Calculations on Cd on Sn's site in rutile SnO2 (space group P42/mnm) (charge 0, spin 1, about D2h symmetry, nucleus: Sn with 6 O at 2.05 to 2.07 Å, 2.05 Å from the atom with the most spin, mean of 8 alike) with DD-PBE0 on HSE06 geometries yield a net spin on the atom (in its Voronoi cell) of -0.002 electrons.